With r2SCAN+rVV10, we obtain for a neutral S atom on C's site in H-covered 4H-SiC(11-20) (1.07 nm² cell) (remark: includes a rearrangement of the surface) a mean length of the S atom's bonds to the host (in the fourth atomic layer) of 2.24 Å.